DFT results

Zr2IrCu (Fm-3m) by DFT-r2SCAN → reflectance at a wavelength of 450 nm 29 %, reflectance at a wavelength of 550 nm 39 %, reflectance at a wavelength of 633 nm 56 %, reflectance at a wavelength of 650 nm 60 %
InZn2Rh4Hf (P4/mmm) by DFT-r2SCAN → reflectance at a wavelength of 450 nm 51 %, reflectance at a wavelength of 550 nm 50 %, reflectance at a wavelength of 633 nm 52 %, reflectance at a wavelength of 650 nm 52 %
Mg3AgIn2 (P4/mmm) by DFT-r2SCAN → reflectance at a wavelength of 450 nm 81 %, reflectance at a wavelength of 550 nm 82 %, reflectance at a wavelength of 633 nm 84 %, reflectance at a wavelength of 650 nm 83 %
Ti2CuBi3 (P-4m2) by DFT-r2SCAN → reflectance at a wavelength of 450 nm 57 %, reflectance at a wavelength of 550 nm 56 %, reflectance at a wavelength of 633 nm 53 %, reflectance at a wavelength of 650 nm 53 %
La6In5Ge (Cmmm) by DFT-r2SCAN → reflectance at a wavelength of 450 nm 56 %, reflectance at a wavelength of 550 nm 60 %, reflectance at a wavelength of 633 nm 58 %, reflectance at a wavelength of 650 nm 58 %
Ga10NiLa2 (I4/mmm) by DFT-r2SCAN → reflectance at a wavelength of 450 nm 59 %, reflectance at a wavelength of 550 nm 62 %, reflectance at a wavelength of 633 nm 63 %, reflectance at a wavelength of 650 nm 63 %
YPt2Zn2 (I4/mmm) by DFT-r2SCAN → reflectance at a wavelength of 450 nm 48 %, reflectance at a wavelength of 550 nm 53 %, reflectance at a wavelength of 633 nm 59 %, reflectance at a wavelength of 650 nm 60 %
Ta3CS3 (P21/m) by DFT-r2SCAN → reflectance at a wavelength of 450 nm 47 %, reflectance at a wavelength of 550 nm 50 %, reflectance at a wavelength of 633 nm 48 %, reflectance at a wavelength of 650 nm 48 %
Zn6Ag6Ba (Immm) by DFT-r2SCAN → reflectance at a wavelength of 450 nm 67 %, reflectance at a wavelength of 550 nm 73 %, reflectance at a wavelength of 633 nm 76 %, reflectance at a wavelength of 650 nm 76 %
Cd2SrGe2 (I4/mmm) by DFT-r2SCAN → reflectance at a wavelength of 450 nm 53 %, reflectance at a wavelength of 550 nm 52 %, reflectance at a wavelength of 633 nm 50 %, reflectance at a wavelength of 650 nm 50 %
Tc5Nb4Ti (P4/mmm) by DFT-r2SCAN → reflectance at a wavelength of 450 nm 58 %, reflectance at a wavelength of 550 nm 61 %, reflectance at a wavelength of 633 nm 67 %, reflectance at a wavelength of 650 nm 67 %
W3Nb2Ta (P4/mmm) by DFT-r2SCAN → reflectance at a wavelength of 450 nm 52 %, reflectance at a wavelength of 550 nm 51 %, reflectance at a wavelength of 633 nm 57 %, reflectance at a wavelength of 650 nm 59 %